Pb6S5 (C2/m) by r2SCAN+rVV10 => volume 27.2 Å^3/atom
Ga3N2 (I-4m2) by DFT-r2SCAN => volume 12.9 Å^3/atom